At the rev-vdW-DF2 level, the reaction RuCl2* → RuCl* + Cl* on Al-terminated RuAl(100) shows a transition-state Ru–Cl bond length for the bond being broken of 3.13 angstrom, an abs(ν_imag) at the TS, rigid slab of 68 cm⁻¹, a q_ads(TS), net Bader charge of -3.03 e and a zero-point energy correction to the forward activation energy of -0.02 eV. At the rev-vdW-DF2 level, the surface reaction between RuCl2(CO)3* and AlH3* giving RuCl(CO)3* and AlH3Cl* on ruthenium (0001) (remark: the saddle has no imaginary mode on a rigid slab; the saddle is mainly another motion than the bond's breaking) shows a transition-state Ru–Cl bond length for the bond being broken of 3.00 angstrom, a Cl···Al distance in the TS geometry (bond making) of 2.57 angstrom, a q_ads(TS), net Bader charge of -0.90 e and a zero-point energy correction to the forward activation energy of -0.02 eV.